{"compound": "C6H4ClNO", "space_group": "P21", "system": "at 1 GPa", "method": "HSE06+D3(BJ)", "calculated band gap [eV]": 2.59}
{"compound": "Cd2Pb2Sb3P", "space_group": "C2, monoclinic", "method": "DFT (LDA)", "density of states within about 0.2 eV of the Fermi level [states/eV per atom]": 0.097}
{"compound": "RuCu3Al4", "space_group": "P4/mmm, tetragonal", "method": "DFT-r2SCAN", "density of states within about 0.2 eV of the Fermi level [states/eV per atom]": 0.347, "shear modulus (Hill average) [GPa]": 62.80, "Young's modulus (Hill average) [GPa]": 166.1, "elastic constant C11 [GPa]": 274.8, "elastic constant C12 [GPa]": 51.39, "elastic constant C13 [GPa]": 139.3}
{"compound": "ZnAs2Te", "space_group": "R3m, rhombohedral", "system": "(0001) biaxial strain, ε∥ = +1%, ε⊥ = 0", "method": "HSE06+D3", "calculated band gap [eV]": 0.88}
{"compound": "VRuNiPt", "space_group": "Pmmm", "method": "MACE-MPA-0 (machine-learned potential)", "lowest optical phonon at the zone centre (negative if imaginary) [cm⁻¹]": 107.6}
{"compound": "V2Mn4GeSi", "space_group": "P4/mmm, tetragonal", "system": "P4/mmm ordered phase, 33% dissimilar pairs", "method": "DFT-HSE06", "calculated band gap [eV]": 0.00}
{"compound": "KInO2", "space_group": "R-3m, rhombohedral", "method": "ωB97X", "calculated band gap [eV]": 6.67}
{"compound": "Co3Ga", "space_group": "Immm", "method": "DFT-r2SCAN", "density of states within about 0.2 eV of the Fermi level [states/eV per atom]": 0.657, "mean Fermi velocity [10⁵ m/s]": 3.838, "spin polarisation near the Fermi level [%]": -54.09, "largest spin moment on one atom [μB]": 1.872}